Calculations on the (010) surface of Sr2CdWO6 [P21/c] with r2SCAN+rVV10 yield an ionization potential of 6.18 eV.

With r2SCAN+U, we obtain for ilmenite-type ZnMnO<sub>3</sub>(0001) an ionization potential of 6.42 eV.

Calculations on perovskite SrCeO<sub>3</sub>(112) with r2SCAN meta-GGA yield an ionization potential of 5.51 eV.

With r2SCAN meta-GGA, we obtain for ZnMnSi<sub>2</sub>O<sub>6</sub>(010) [P2<sub>1</sub>/c, No. 14] an ionization potential of 5.64 eV.

With r2SCAN meta-GGA, we obtain for β-Mg<sub>2</sub>V<sub>2</sub>O<sub>7</sub>(001) an ionization potential of 7.38 eV.

With r2SCAN meta-GGA, we obtain for TiSn<sub>4</sub>O<sub>10</sub>(110) [P-42<sub>1</sub>m, No. 113] an ionization potential of 7.81 eV.

Calculations on GdFeO3-type NaPaO<sub>3</sub>(121) with r2SCAN+rVV10 yield an ionization potential of 5.80 eV.

With r2SCAN+rVV10, we obtain for GaAlSb<sub>2</sub>(11-20) [R3m, No. 160] an ionization potential of 4.89 eV.

Calculations on Tl<sub>3</sub>Cu<sub>3</sub>Ta<sub>2</sub>S<sub>8</sub>(100) [C2, No. 5] with r2SCAN meta-GGA yield an ionization potential of 5.77 eV.

With r2SCAN+U, we obtain for LuY<sub>7</sub>Cr<sub>8</sub>Te<sub>8</sub>O<sub>48</sub>(001) [P-1, No. 2] an ionization potential of 6.18 eV.

Calculations on Hg<sub>3</sub>BeSe<sub>4</sub>(100) [P-43m, No. 215] with r2SCAN+rVV10 yield an ionization potential of 5.50 eV.

With r2SCAN meta-GGA, we obtain for Cu<sub>2</sub>ZnIn<sub>2</sub>S<sub>5</sub>(011) [C222<sub>1</sub>, No. 20] an ionization potential of 5.26 eV.